{"formula": "Sn2Si2CGe3", "sg": "Cmm2, no. 35", "xc": "LDA", "remark": "doubtful: it includes the strain energy of another functional's geometry", "E_form [eV/atom]": 0.33}
{"formula": "WTiSn2S8", "sg": "C2/m, no. 12", "xc": "r2SCAN-L", "remark": "doubtful: it includes the strain energy of another functional's geometry", "E_form [eV/atom]": -0.72}
{"formula": "OsSnPb", "sg": "Ima2, no. 46", "xc": "r2SCAN", "remark": "doubtful: it includes the strain energy of another functional's geometry", "E_form [eV/atom]": 0.40}
{"formula": "Ti3Ru5Al2", "sg": "P4/mmm, no. 123", "xc": "r2SCAN", "E_form [eV/atom]": -0.85}
{"formula": "MnNi6Mg", "sg": "P-6m2", "xc": "r2SCAN", "E_form [eV/atom]": -0.11}
{"formula": "FePb2C6P6", "sg": "P-3, no. 147", "xc": "rVV10", "E_form [eV/atom]": 0.92}
{"formula": "LuTaO4", "sg": "I4_1/amd, no. 141", "xc": "N12", "E_form [eV/atom]": -3.08}
{"formula": "ZnCoTe2", "sg": "P-4m2", "xc": "LDA", "remark": "doubtful: it relaxed to a cell whose proportions differ from the given one's by over 8%", "E_form [eV/atom]": -0.02}
{"formula": "RbPbBi", "sg": "P63mc", "xc": "r2SCAN", "E_form [eV/atom]": -0.38}
{"formula": "URuSn5", "sg": "P4/mmm, no. 123", "xc": "r2SCAN", "E_form [eV/atom]": -0.16}
{"formula": "Sc6FeZn5", "sg": "Immm, no. 71", "xc": "PBEsol", "E_form [eV/atom]": -0.35}
{"formula": "ordered Rb0.5Na2.5As", "sg": "Immm, no. 71", "xc": "LDA", "E_form [eV/atom]": -0.43}
{"formula": "LuMn2Ge2", "sg": "I4/mmm, no. 139", "xc": "PET-OMat-S (machine-learned potential)", "E_form [eV/atom]": -0.47}
{"formula": "Rb2FeSe2O6", "sg": "R-3m", "xc": "HSE06", "remark": "doubtful: it includes the strain energy of another functional's geometry", "E_form [eV/atom]": -1.36}
{"formula": "Sr2ZnO3", "sg": "P-3m1, no. 164", "xc": "RPA@r2SCAN", "remark": "doubtful: it includes the strain energy of another functional's geometry", "E_form [eV/atom]": -2.44}
{"formula": "ScCo2Ga4", "sg": "R-3m", "xc": "optPBE-vdW", "E_form [eV/atom]": -0.36}